Formula  Symmetry  Case  Functional  Remark  Substitution energy [eV]
orthorhombic CaNb3O6  Immm, orthorhombic  Se(O) center (site 3 of 3), site fraction 1/24  DFT-HSE06  doubtful: the cell isn't fully relaxed  4.86
trigonal MgCdZn2S4  P3m1, trigonal  Al(Cd) center, site fraction 1/4  DFT-PBEsol  -  0.17
orthorhombic Ba4PdZn3  Pmm2, orthorhombic  Hg(Zn) center (site 3 of 3), site fraction 1/12  DFT-PBEsol  -  -0.76
monoclinic SnZnSeTe  Cm, monoclinic  Sb(Se) center, site fraction 1/9  rVV10  -  1.43
Y2PtSi3  P6/mmm  Ge substituting for Si, 1 in 12  DFT-HSE06  doubtful: it includes the strain energy of another functional's geometry  0.27
CaGe2O5  Pbam  Zn substituting for Ge (6-fold site), 1 in 8  SevenNet-l3i5 (machine-learned potential)  -  4.21
monoclinic SrWGaO5  C2/c, monoclinic  Nb(W) center, site fraction 1/4  DFT-PBEsol  -  -2.46
Mg2CdHgTe4  Amm2  Bi substituting for Te (next to 1 Cd, 1 Hg and 2 Mg), 1 in 16  r2SCAN+D3(BJ)-ATM  -  2.34
Ti4Co  I4/m  Fe substituting for Co, 1 in 5  AM05  doubtful: it includes the strain energy of another functional's geometry  0.04
Ga3Se2S  P3m1  Te substituting for Se (site 4 of 4), 1 in 12  HSE06+D3(BJ)  doubtful: it includes the strain energy of another functional's geometry  0.79
triclinic W2TiMoTe8  P1, triclinic  Al(Mo) center, site fraction 1/4  rVV10  -  0.67
hexagonal TiMo3Se8  P-6m2, hexagonal  I(Se) center (site 2 of 4), site fraction 1/24  r2SCAN+D3(BJ)  -  1.44
Pd2Si  P31m  Mg substituting for Pd (4-fold site), 1 in 18  r2SCAN+SOC  doubtful: it includes the strain energy of another functional's geometry  1.06
tetragonal BaPtN  P4_2/mmc, tetragonal  Pb(Pt) center, site fraction 1/8  GAM  -  2.68
monoclinic Cu2HgSiSeTe3  Cm, monoclinic  In(Hg) center, site fraction 1/4  r2SCAN+D4  -  0.10
epsilon-molybdic anhydride  -  P(Mo) center, site fraction 1/8  DFT-HSE06  doubtful: it includes the strain energy of another functional's geometry  2.42